Computed values

1. Pd6AgBi (P4/mmm), neutral Ag-on-Bi antisite, 32-atom cell: DFT (PBEsol) electronic DOS in a window of about ±0.4 eV centered on the Fermi energy 0.863 states/eV per atom
2. GaAl3N2As2 (Pm): rMS-RPBEl electronic DOS in a window of about ±0.4 eV centered on the Fermi energy 0.041 states/eV per atom
3. Ta2WN3 (P3): hybrid DFT (HSE06) electronic DOS in a window of about ±0.4 eV centered on the Fermi energy 0.304 states/eV per atom
4. RhCo7 (P-6m2), Al_Co (site 1 of 3), 1-in-21 replacement: hybrid DFT (HSE06) electronic DOS in a window of about ±0.4 eV centered on the Fermi energy 0.363 states/eV per atom, spin polarization near the Fermi level -37.85 %, net μ_spin per cell 42.49 μ_B, maximum spin magnetic moment on a single atom 2.183 μ_B
5. V6IrAu (Pm-3), neutral Va_Au, periodic cell with 32 atoms: DFT (PBEsol) electronic DOS in a window of about ±0.4 eV centered on the Fermi energy 1.121 states/eV per atom
6. Ta2Mo2CN3 (P3m1), neutral Va_Mo (next to 6 N), periodic cell with 32 atoms: DFT (PBEsol) electronic DOS in a window of about ±0.4 eV centered on the Fermi energy 0.280 states/eV per atom
7. AgCu2MnSe4 (I-42m), S_Se, 6.25% S doping: DFT (LDA) electronic DOS in a window of about ±0.4 eV centered on the Fermi energy 0.526 states/eV per atom, spin polarization near the Fermi level 47.36 %, net μ_spin per cell 8.197 μ_B, maximum spin magnetic moment on a single atom 3.046 μ_B
8. Ti3Se4 (P63/m), Br_Se (4-fold site), 1-in-16 replacement: DFT (LDA) electronic DOS in a window of about ±0.4 eV centered on the Fermi energy 0.640 states/eV per atom
9. Ti2ZnN MAX phase, Hg_Zn, 25% Hg doping: DFT (r2SCAN) electronic DOS in a window of about ±0.4 eV centered on the Fermi energy 0.489 states/eV per atom
10. Sc6PTe3Se2 (C2/m), neutral Te_Se, periodic cell with 36 atoms: DFT (r2SCAN) electronic DOS in a window of about ±0.4 eV centered on the Fermi energy 0.449 states/eV per atom
11. L1₁-ordered PtCu: r2SCAN+rVV10 electronic DOS in a window of about ±0.4 eV centered on the Fermi energy 0.490 states/eV per atom
12. CaAuAl (Pnma), neutral Au_i, periodic cell with 24 atoms: DFT (PBEsol) electronic DOS in a window of about ±0.4 eV centered on the Fermi energy 0.457 states/eV per atom
13. Ni2Ge (P63/mmc): DFT (r2SCAN) electronic DOS in a window of about ±0.4 eV centered on the Fermi energy 0.538 states/eV per atom
14. PdCu4Sb (F-43m), neutral Pd_Sb, periodic cell with 24 atoms: hybrid DFT (HSE06) electronic DOS in a window of about ±0.4 eV centered on the Fermi energy 0.307 states/eV per atom
15. LaNiO3 (R-3c), Li_Ni, 1-in-8 replacement: r2SCAN+rVV10 electronic DOS in a window of about ±0.4 eV centered on the Fermi energy 0.099 states/eV per atom, spin polarization near the Fermi level 69.46 %, net μ_spin per cell 5 μ_B, maximum spin magnetic moment on a single atom 1.055 μ_B
16. Zr5RuSb3 (P63/mcm), neutral Ru vacancy, 36-atom cell: DFT (PBEsol) electronic DOS in a window of about ±0.4 eV centered on the Fermi energy 0.731 states/eV per atom
17. GdMnSi (P4/nmm), Ge substituting for Si, 1 in 8: DFT (PBEsol) electronic DOS in a window of about ±0.4 eV centered on the Fermi energy 0.843 states/eV per atom, spin polarization near the Fermi level -20.39 %, net μ_spin per cell 73.68 μ_B, maximum spin magnetic moment on a single atom 7.122 μ_B
18. V6RhNi (Pm-3): WC electronic DOS in a window of about ±0.4 eV centered on the Fermi energy 1.129 states/eV per atom
19. TiAu2Sn (P4/mmm), neutral Ti_Sn, periodic cell with 32 atoms: DFT (PBEsol) electronic DOS in a window of about ±0.4 eV centered on the Fermi energy 0.795 states/eV per atom
20. ordered FeGa0.5Al0.5 (P4/mmm), neutral Va_Al, periodic cell with 32 atoms: hybrid DFT (HSE06) electronic DOS in a window of about ±0.4 eV centered on the Fermi energy 0.285 states/eV per atom, spin polarization near the Fermi level -13.08 %, maximum spin magnetic moment on a single atom 2.872 μ_B
21. NbNi2Al (P63/mmc): DFT (LDA) electronic DOS in a window of about ±0.4 eV centered on the Fermi energy 0.569 states/eV per atom
22. AuInSb (P3m1), neutral In vacancy, 27-atom cell: r2SCAN+SOC electronic DOS in a window of about ±0.4 eV centered on the Fermi energy 0.489 states/eV per atom
23. L12 Ni3Sn (Pm-3m), Ag substituting for Ni, 1 in 24: hybrid DFT (HSE06) electronic DOS in a window of about ±0.4 eV centered on the Fermi energy 0.315 states/eV per atom
24. TaRh2 (P63/mmc): DFT (PBEsol) electronic DOS in a window of about ±0.4 eV centered on the Fermi energy 0.755 states/eV per atom